Calculated properties

[r²SCAN] MgHfRhIn in P4mm: ⟨q_Bader⟩(Mg) = 1.56 e, ⟨q_Bader⟩(Hf) = 1.36 e, ⟨q_Bader⟩(Rh) = -1.94 e, ⟨q_Bader⟩(In) = -0.97 e
[r²SCAN] intermetallic Ti3Ta2Al2 in No. 166: ⟨q_Bader⟩(Ti) = 0.98 e, ⟨q_Bader⟩(Ta) = -0.73 e, ⟨q_Bader⟩(Al) = -0.73 e
[r²SCAN] B2 H2 Mg2 O6 in No. 14: ⟨q_Bader⟩(Mg) = 1.77 e, ⟨q_Bader⟩(H) = 0.62 e, ⟨q_Bader⟩(B) = 2.42 e, ⟨q_Bader⟩(O) = -1.60 e
[r²SCAN] TaCo3 in R-3m: ⟨q_Bader⟩(Ta) = 1.28 e, ⟨q_Bader⟩(Co) = -0.43 e